At the r2SCAN level, an O atom (neighbours In at 2.07 Å (which has 4 O), In at 2.11 Å (5 O), In at 2.16 Å (6 O); 2.58 Å from the defect) at an O vacancy (charge 0; the missing O was bonded to 3 In; nearest metals In at 1.7 Å, In at 2.1 Å, In at 2.3 Å, In at 3.3 Å and In at 4.0 Å) in In2O3 with an amorphous structure (remark: such values missed their lab check; a learned potential made the glass; the structure isn't a minimum in HSE06; it may ionize in a larger cell) shows a ¹⁷O quadrupolar coupling constant C_Q of 5.85 MHz and an electric-field-gradient (EFG) asymmetry η of 0.58. At the ωB97M-V//ωB97X-D3(BJ) level, H atom elimination from HC3N upon gas-phase electron capture to leave the NCCC⁻ anion (parent molecule: cyanoacetylene) (remark: not checked against measurements) shows a thermochemical threshold at 0 K of 1.42 eV. At the r2SCAN+rVV10 level, sphalerite-structure Al0.83Sc0.17N:Lu (12.5 at.% of cations) (σ = 0, single SQS configuration, Al34Sc8Lu6N48) shows a mean net Bader charge of Al of 2.48 e, a mean net Bader charge of Sc of 1.86 e, a mean net Bader charge of Lu of 1.90 e and a mean net Bader charge of N of -2.31 e. At the r2SCAN + spin-orbit coupling + Boltzmann transport with a constant mean free path level, alpha-zirconium monosilicide (Pnma) (r2SCAN-relaxed structure, b < c < a) (remark: the same calculation in r2SCAN missed its lab check) shows a nH(295 K) from the magnitude of the mean Hall coefficient of 0.651 ×10²² cm⁻³ and a μH(295 K) per nm of mean free path of 3.00 cm²/(V s).